Computed values

Within PET-MAD-S 1.6 (machine-learned potential), Y substituting for Hf in HfNbTi3C5 [I4mm] (1 in 5) is found to have a substitutional energy of 2.66 eV.

Within PET-OMat-S (machine-learned potential), a Mo-for-Hf substitution (MoHf) in CaHfCu$_4$Al$_2$ [No. 187] (1 in 4) is found to have a substitutional energy of 1.69 eV.

A Bi-for-Ta substitution (BiTa) (site 2 of 2) in Ta$_3$W$_4$Mo [No. 123] (1 in 12) was studied in PET-MAD-S 1.6 (machine-learned potential), where its substitutional energy equals 2.74 eV.

A P-for-Te substitution (PTe) (site 1 of 2) in Ag$_2$Ga$_2$STe$_3$ [No. 5] (1 in 12) was studied in DFT-LDA (remark: doubtful: it includes the strain energy of another functional's geometry), where its substitutional energy equals 0.85 eV.

P substituting for Bi in Na2Li2CaBi2 [R-3m] (1 in 8) was studied in PET-OMAD-S (machine-learned potential), where its substitutional energy equals -0.01 eV.

A Sn-for-Zr substitution (SnZr) (site 4 of 4) in Zr$_5$Te$_6$ [No. 164] (1 in 15) was studied in GGA-PBEsol, where its substitutional energy equals 2.40 eV.

A Na-for-Ba substitution (NaBa) in Ba$_3$W$_2$O$_9$ [No. 167] (1 in 6) was studied in GGA-PBEsol, where its substitutional energy equals 5.19 eV.

Within rev-vdW-DF2, a Nb-for-Ti substitution (NbTi) in Ti$_3$Ir$_2$Sn$_3$ [No. 189] (1 in 9) (remark: doubtful: it includes the strain energy of another functional's geometry) is found to have a substitutional energy of 0.75 eV.

Within PET-OMat-S (machine-learned potential), a Ge-for-Ni substitution (GeNi) (next to 8 Fe and 4 Mn) in Mn$_3$Fe$_6$PdNi$_2$ [No. 99] (1 in 8) is found to have a substitutional energy of -0.31 eV.

Ta substituting for Ti (site 3 of 3) in PbTi3O7 [P21/m] (1 in 12) was studied in r²SCAN, where its substitutional energy equals 1.21 eV.

Within GGA-PBEsol, a Te-for-Sb substitution (TeSb) in CdGaSbSe [No. 160] (1 in 13) (remark: doubtful) is found to have a substitutional energy of -0.01 eV.

Si substituting for S (site 4 of 5) in ZnS [Cm] (1 in 20) was studied in r²SCAN+D3(BJ)-ATM (remark: doubtful), where its substitutional energy equals 4.84 eV.

Within PET-OMat-S+D3(BJ) (machine-learned potential), a P-for-Se substitution (PSe) (site 1 of 2) in ε-InSe (1 in 16) is found to have a substitutional energy of 1.47 eV.

An O-for-S substitution (OS) (site 2 of 4) in Cd$_8$S$_4$SeTe$_3$ [No. 6] (1 in 8) was studied in MACE-MPA-0 (machine-learned potential), where its substitutional energy equals -0.39 eV.

A Ni-for-Ir substitution (NiIr) in TiIrCoAl [No. 216] (1 in 8) was studied in r²SCAN, where its substitutional energy equals 1.19 eV.

Within GGA-PBEsol, a Ga-for-In substitution (GaIn) in InAl$_3$As$_2$Sb$_2$ [No. 8] (1 in 4) is found to have a substitutional energy of -0.19 eV.